Simulation summary

Compound; Symmetry; Case; Theory; Remark; Isotropic ⁵¹V hyperfine coupling a [MHz]; Axial ⁵¹V hyperfine coupling b (A∥ = a + 2b) [MHz]
4H-SiC; P63mc; Mg on Si's site next to vanadium (V, which isn't a vacancy) on Si's site, 4H polytype, charge 0, spin 1/2, on the hexagonal site of Si and the quasi-cubic site of Si, about C1 symmetry, nucleus: V with 4 C at 1.82 to 1.94 Å, part of the defect, 4.98 Å from the atom with the most spin; PBEsol on HSE06 geometries; transition-metal guests' couplings missed their lab check; 1.65; -0.71